crystal; space group; method; result
AlBaSi₅O₂N₇; P1; r²SCAN + spin-orbit coupling; "energy separation of the spin-split valence bands 0.00 meV; spin splitting of the conduction band 0.00 meV; spin-splitting coefficient αCB 0.06 eV Å"
In3SeBr7; P3m1; r²SCAN+rVV10; volume per atom 30 A^3/atom
C₃H₁₄N₂O₁₁S₂U; P2/c; r²SCAN+rVV10; "mean atoms-in-molecules (AIM) charge on N -1.14 e; mean atoms-in-molecules (AIM) charge on H 0.34 e; mean atoms-in-molecules (AIM) charge on U 3.13 e; mean atoms-in-molecules (AIM) charge on C 0.21 e; mean atoms-in-molecules (AIM) charge on O -1.31 e; mean atoms-in-molecules (AIM) charge on S 4.08 e"
AgMgCrF6; P-31c; r²SCAN+U; "mean atoms-in-molecules (AIM) charge on Ag 0.85 e; mean atoms-in-molecules (AIM) charge on Mg 1.79 e; mean atoms-in-molecules (AIM) charge on Cr 2.04 e; mean atoms-in-molecules (AIM) charge on F -0.78 e"
silver ruthenium oxide Ag₂RuO₄; C2/m; r2SCAN meta-GGA; "imaginary part of the dielectric constant due to interband transitions at 3 eV 5.5; imaginary part of the dielectric constant due to interband transitions at 5 eV 5.6"
tetragonal BiCoO3; P4mm; r²SCAN+U; "me* in the ab plane 6.7 m_e; electron effective mass along the c axis 2.0 m_e"
C₅H₄CuN₂O₄; P2₁/c; r²SCAN+rVV10; "stiffness matrix element C44 8.2 GPa; stiffness matrix element C55 7.7 GPa; stiffness matrix element C66 18.1 GPa; stiffness matrix element C15 0.7 GPa; stiffness matrix element C25 -4.6 GPa; stiffness matrix element C35 0.6 GPa"
calcium iridium gallium germanide CaIr₂GaGe; P4/nmm; r2SCAN meta-GGA; "electric field gradient Vzz at Ca 0.92 ×10²¹ V/m²; η of the EFG at Ca 0.00; Ca quadrupolar coupling constant CQ (absolute value) 0.907 MHz; highest ν_NQR(Ca) 0.194 MHz; electric field gradient Vzz at Ga -1.41 ×10²¹ V/m²; η of the EFG at Ga 0.00"
barium strontium magnesium antimonide BaSrMgSb₂; Cmc2₁; r²SCAN + spin-orbit coupling; "valence-band split-off energy 0.54 eV; energy separation of the spin-split valence bands 30 meV; linear-in-k valence-band spin-splitting parameter 0.47 eV Å; spin splitting of the conduction band 0.00 meV; spin-splitting coefficient αCB 0.11 eV Å"
Sc5As2; C2/c; r2SCAN meta-GGA; volume per atom 21 A^3/atom
CsTcO4; Pnma; r2SCAN meta-GGA; conduction-band effective mass 6.00 m_e
Mg-Ag-Sn compound MgAg₈Sn₂; C2/m; r2SCAN meta-GGA; "mean atoms-in-molecules (AIM) charge on Mg 1.57 e; mean atoms-in-molecules (AIM) charge on Ag -0.24 e; mean atoms-in-molecules (AIM) charge on Sn 0.19 e"
yttrium manganese nickel carbide YMnNiC₂; I-4m2; r2SCAN meta-GGA; "electron occupation of the 4d subshell per yttrium atom 2.0; electron occupation of the 3d subshell per manganese atom 5.8; occupied Mn 3d band centre relative to EF -2.51 eV; electron occupation of the 3d subshell per nickel atom 8.6; occupied Ni 3d band centre relative to EF -3.35 eV; electron occupation of the 2p subshell per carbon atom 3.4"
cesium sodium zinc bromide CsNaZnBr₄; P2₁/m; HSE06 hybrid DFT; "calculated direct gap Eg^dir 4.95 eV; calculated electronic band gap Eg with SOC included 4.86 eV"
Mg-Pt compound Mg₄Pt₃; R-3m; r2SCAN meta-GGA; "electronic density of states N(EF) with SO coupling 0.30 per eV per atom; E_coh (SOC) 3.95 eV per atom"
Mg₂Ba₂As₂O; P6₃/mmc; r²SCAN+rVV10; "As quadrupolar coupling constant CQ (absolute value) 43.4 MHz; highest ν_NQR(As) 21.7 MHz; electric field gradient Vzz at O 3.56 ×10²¹ V/m²; η of the EFG at O 0.00; O quadrupolar coupling constant CQ (absolute value) 2.20 MHz; highest ν_NQR(O) 0.660 MHz"